[r2SCAN] TaW2Mo (No. 71): principal component of the electric field gradient at the tantalum site = 4.26 ×10²¹ V/m², EFG asymmetry (Ta) = 0.61, magnitude of e²qQ/h at the Ta site = 327 MHz, highest zero-field quadrupole resonance frequency of the Ta nuclei = 67.2 MHz, principal component of the electric field gradient at the tungsten site = -5.18 ×10²¹ V/m², EFG asymmetry (W) = 0.38